When amorphous Zr48Ta42Hf10 oxide is calculated with r2SCAN+rVV10 (remark: a learned potential made the glass), the ion-clamped dielectric constant is 4.68 and the static relative permittivity is 24.6.
When amorphous Ge12Si8Te80 is calculated with r2SCAN+rVV10 (remark: a learned potential made the glass), the harmonic specific heat at 500 K is 0.218 J/g·K and the harmonic specific heat at 600 K is 0.219 J/g·K.